{"compound": "La2OSeF2", "space_group": "R-3m", "system": "I substituting for Se, 1 in 6", "method": "DFT (PBEsol)", "total magnetic moment per cell [Bohr magnetons]": 1, "highest spin moment of any atom [Bohr magnetons]": 0.047}
{"compound": "RbFeS2", "space_group": "C2/m", "system": "Br substituting for S (2-fold site), 1 in 20", "method": "MS-B86bl", "total magnetic moment per cell [Bohr magnetons]": 1, "highest spin moment of any atom [Bohr magnetons]": 3.033}
{"compound": "Ruddlesden-Popper barium orthostannate", "space_group": "I4/mmm", "system": "Ir_Sn, 1-in-5 replacement", "method": "r2SCAN meta-GGA", "total magnetic moment per cell [Bohr magnetons]": 1, "highest spin moment of any atom [Bohr magnetons]": 0.513}
{"compound": "Cd3STe2", "space_group": "P3m1", "system": "Bi_S, 1-in-4 replacement", "method": "MS1", "remark": "doubtful: the moment doesn't fit the electron count, so bands are partly filled on this k-mesh", "total magnetic moment per cell [Bohr magnetons]": 0.798, "highest spin moment of any atom [Bohr magnetons]": 0.188}